DFT results

r2SCAN+rVV10 run on hydroxylated monoclinic HfO2(-111), with 2.3 terminal OH and 2.3 bridging OH per nm², surface Hf atom (bonded to 6 O, and to F of the adsorbate; 1.7 Å below the adsorbate-free surface's top heavy atom; one of 2 alike) beside reacted ClF3 (split into ClF2 (on Hf) and F (on Hf)), coverage 0.76 per nm² (remark: other products may be lower) finished: shortest bond length Hf-O = 2.10 Å, longest bond length Hf-O = 2.34 Å, bond length Hf-F (to the adsorbate) = 2.02 Å
optB88-vdW//rev-vdW-DF2 run on CH3CH2OH* dissociation to CH2CH2OH* + H* on F/Ir(111) with 11.6 F atoms/nm², simulation cell of 1.03 nm² in the surface plane (remark: the same calculation in rev-vdW-DF2 missed its lab check on clean surfaces' barriers; any barrier to entering the layer is left out) finished: energy of the transition state relative to the gas-phase reactant = -1.64 eV
LAK run on Bi3Rh (#62), r2SCAN-optimized geometry with lattice parameters b < a < c (remark: without dispersion, so weakly bound layers or chains may lie too far apart) finished: ballistic conductance per area (across the (001) plane) = 0.281 ×10¹⁵ S/m², ballistic conductance per area (across the (100) plane) = 0.249 ×10¹⁵ S/m², ballistic conductance per area (across the (010) plane) = 0.418 ×10¹⁵ S/m², ballistic conductance per area (across the (110) plane) = 0.396 ×10¹⁵ S/m², ballistic conductance per area (across the (101) plane) = 0.271 ×10¹⁵ S/m², ballistic conductance per area (across the (011) plane) = 0.402 ×10¹⁵ S/m²
r2SCAN+rVV10 run on a 6-atom Nb cluster on monolayer MoS2, unreacted with the surface (remark: this method missed its lab check) finished: energy of the heaped or upright form less the flat-lying form = -2.44 eV
rev-vdW-DF2 run on H adatom on a bare Ni(111) slab, θ = 1.20 nm⁻² finished: shortest bond from adsorbate H to surface Ni = 1.70 Å
LAK on r2SCAN geometries run on amorphous ternary oxide containing indium and gallium in a mole ratio of 2 to 1, In atom (neighbours O at 2.11, 2.19, 2.21, 2.23, 2.25, 2.28 and 2.51 Å; nearest metal Ga at 3.02 Å; 3.18 Å from the defect) at interstitial H (charge 0; as H on metal; nearest metals In at 2.1 Å, Ga at 2.7 Å, In at 2.8 Å, In at 3.2 Å and Ga at 3.2 Å) (remark: a learned potential made the glass; the structure isn't a minimum in HSE06; the isotropic part lacks core polarization; this form is never the stable one in HSE06) finished: isotropic ¹¹⁵In hyperfine coupling = -38.6 MHz, principal ¹¹⁵In hyperfine value (smallest in size) = -37.6 MHz, principal ¹¹⁵In hyperfine value (middle in size) = -38.4 MHz, principal ¹¹⁵In hyperfine value (largest in size) = -39.8 MHz
r²SCAN run on V_O with 2 added F near the a-SiO2/a-InGaZnO4 interface, 6.4 Å deep in a-InGaZnO4, measured from interface 1 (remark: one site in one model; a nearby site is lower; a lower state of another sort isn't counted; a lower structure may be missing; not checked against measurements) finished: binding energy (positive if bound) relative to 2 separate atoms of interstitial F 5.1 Å into the amorphous InGaZnO4 (Fermi level at the VBM of amorphous InGaZnO4) = 0.53 eV, binding energy (positive if bound) relative to 2 separate atoms of interstitial F 5.1 Å into the amorphous InGaZnO4 (Fermi level at mid-gap of amorphous InGaZnO4) = 2.59 eV, binding energy (positive if bound) relative to 2 separate atoms of interstitial F 5.1 Å into the amorphous InGaZnO4 (Fermi level at the CBM of amorphous InGaZnO4) = 2.59 eV
CCSD(T)//ωB97X-D3(BJ) run on formation of WCl4 and CH3Cl from WCl5 and CH3 via gas-phase abstraction (remark: the same calculation in ωB97M-V missed its lab check on activation energies; strong spin-orbit coupling is left out; its basis overbinds saddles with such heavy atoms, so the barrier is probably too low) finished: activation enthalpy at 298 K (from separated reactants, triplet path) = 15.3 kJ/mol
PBE0-D3(BJ)//ωB97X-D3(BJ) run on dissociative ionization of gas-phase AlBr2I by electron impact to give AlBr2⁺ + I + 2e⁻ (remark: not checked against measurements) finished: thermochemical threshold energy at 0 K = 10.99 eV
r2SCAN+rVV10 run on 2×1-reconstructed Si0.5Ge0.5(100) surface, one H per dimer atom, etch step (*Ge)(*GeH)(*Si)SiF + HF(g) + H2O(g) → (*Ge)(*Si)SiF2 + *GeH2 + H2O(g) (HF breaking the Si-Ge dimer bond, with H2O as the proton's relay), Si site with initial d(Si–F) = 1.61 Å, d(Si–Si) = 2.36 Å, d(Si–Ge) = 2.39, 2.45 Å, 1.22 nm² supercell (remark: this method missed its lab check on barriers; a higher saddle may lie on the way; a lower path may exist; one random arrangement of the alloy; the saddle covers only a later part of the step; the saddle covers only part of the step) finished: reverse barrier (from the adsorbed products) = 1.68 eV
ωB97M-V//r2SCAN+rVV10 run on methylated amorphous SiO2 (a model of SiOCH), with 2.8 Si-CH3 and 1.4 OH per nm², carrying the product of O-H* + Ru(C6H6)(chd) → O-Ru(C6H6)(chd·H)*, H2 adsorbed, lateral cell area: 1.45 nm² (remark: not checked against measurements; one patch of a glass that a learned potential made; the slab may have a lower form) finished: molecular adsorption energy (negative if bound) = -0.09 eV
ωB97X-D3(BJ) run on gaseous Sn(vinyl)2⁻, doublet, anion of: divinyltin finished: Hirshfeld charge on the Sn atom = -0.20 e, Hirshfeld charge on each vinyl ligand = -0.40 e, Hirshfeld spin population on the Sn atom = 0.74, Hirshfeld spin population on each vinyl ligand = 0.13
PBEsol ΔSCF on r2SCAN+rVV10 geometries run on adsorbate-free Mo(110), Cl atom (in Cl3W; bonded to W, and to 2 Mo of the surface; Cl-W 2.68 Å, Cl-surface Mo 2.60 to 2.68 Å) of the adsorbed product of the step WCl4* → WCl3* + Cl* (earlier: WCl5 dissociates at its bond to Cl), θ = 0.89 nm⁻² (remark: its lab check passed, but had no case like this; the product may have lower forms) finished: core-level Cl 2p3/2 binding energy (from the Fermi level, calibrated to one measured line) = 198.94 eV
r2SCAN-D4//PBE0-D3(BJ) run on gas-phase reaction Rh(EtCp)(chd) → Rh(EtCp) + chd, chd: 1,3-cyclohexadiene (remark: not checked against measurements) finished: bond dissociation enthalpy at 298 K = 353.5 kJ/mol
r2SCAN on HSE06 geometries run on 3C-SiC (F-43m), vacancy of Si, 3C polytype, charge +1, spin 1/2, about C2v symmetry, nucleus: C with 4 Si at 1.88 to 1.89 Å, 2.93 Å from the atom with the most spin, mean of 2 alike (remark: a lower, rearranged state exists; the state is in doubt; may be spin-contaminated; in a test radical the isotropic part was over 25% off the all-electron value) finished: isotropic ¹³C hyperfine coupling a = 19.3 MHz, axial ¹³C hyperfine coupling b (A∥ = a + 2b) = 4.44 MHz
r2SCAN+rVV10//rev-vdW-DF2 run on elementary step CH3N(CH3)CH2CHN(CH3)CH3* + * → CH3N(CH3)CH2CH* + N(CH3)2* on Si-terminated CoSi2(111) (remark: the same calculation in rev-vdW-DF2 missed its lab check) finished: activation barrier from the adsorbed reactant = 0.68 eV